{"formula": "SrCaAu2Sb2", "sg": "Cm", "xc": "DFT-LDA", "remark": "doubtful: the cell and its end members may not have kept one structure", "enthalpy of mixing ΔH_mix from the P-6m2 end members SrAuSb and CaAuSb [meV per atom]": 8.150}